ordered Si0.75Ge0.25O2 (C2/m, no. 12) / DFT-PBEsol / mean distance from Si to its 6 nearest neighbours: 1.788 Å